DFT results

| Compound | Case | Functional | max. bond angle C-Sn-C [deg] |
|---|---|---|---|
| gaseous SnMe3Br⁺ | doublet, cation of: bromotrimethyltin | ωB97X-D3(BJ) | 130 |